First-principles data

Formula & Space group & System & Theory & Remark & Result \\
\hline
SrO3 & Aea2 & - & r2SCAN & - & calculated smallest direct gap 2.88 eV \\
Ga2GeSe & I-42d & - & r2SCAN & - & r2SCAN-calculated ε$_{inf}$ 12.30 \\
PbDy4Te3 & Cmmm & (201) surface & r2SCAN & on (201), next to Dy & DFT-r2SCAN energy of side-by-side NH$_{3}$ dissociation products -0.53 eV \\
VIn17Al18P36 & Pm & - & r2SCANh & the magnetic order is undecided & magnetic moment per atom 0.0 μ_B/atom \\